Simulation summary

Crystal & Space group & Case & Theory & Remark & Result \\
\hline
SrAuCuSi2 & I-4m2 & +1.6% uniaxial strain along [001] & PET-OMAD-S (machine-learned potential) & without LO-TO splitting & highest optical phonon frequency at Γ 348 cm⁻¹ \\
ZrIr$_2$Pt & P4/mmm & - & HSE12s & - & average volume per atom 15.4 Å^3/atom \\
ZrTiZn$_2$Si$_4$ & P4mm & - & PET-OMAD-S (machine-learned potential) & - & incompressibility 120 GPa \\
Hg2Cd3 & C2/m & - & DFT (LDA) & doubtful: it relaxed to a cell whose proportions differ from the given one's by over 8% & average volume per atom 21.3 Å^3/atom \\
TaSiBi & P4/nmm & - & PET-OMAD-S (machine-learned potential) & - & average volume per atom 19.2 Å^3/atom \\
SrLi2O2 & I41/amd & - & rigid-ion Morse (force field) & without LO-TO splitting & highest optical phonon frequency at Γ 943 cm⁻¹ \\
Ca$_3$N$_2$ & P6$_3$/mmc & - & DFT (PBEsol) & without LO-TO splitting & highest optical phonon frequency at Γ 504 cm⁻¹ \\
Al$_2$BP$_3$ & I$\bar{4}$m2 & under +6.75% shear between [110] and [001] & hybrid DFT (HSE06) & - & calculated minimum direct band gap 1.773 eV \\
La$_3$Te$_2$S & P$\bar{3}$m1 & at 4 GPa & DFT (LDA) & - & average volume per atom 27.7 Å^3/atom \\
Hg3ZnS2Te2 & Pmm2 & -1.2% biaxial strain in the (001) plane & Stillinger-Weber (force field) & - & frequency of the lowest Γ-point optical mode (negative values denote imaginary frequencies) 39.85 cm⁻¹ \\
SrNi2Si2N & I4/mmm & - & MACE-MPA-0 (machine-learned potential) & - & C$_{44}$ 41.06 GPa; ν (Hill average) 0.303; aggregate compressional wave velocity V$_P$ 5.292 km/s; transverse elastic wave velocity in the polycrystal 2.814 km/s; Debye temperature from elastic constants 379.7 K \\
Ag$_2$CuPSe$_4$ & I$\bar{4}$ & - & PET-MAD-S 1.6 (machine-learned potential) & without LO-TO splitting & highest optical phonon frequency at Γ 355 cm⁻¹ \\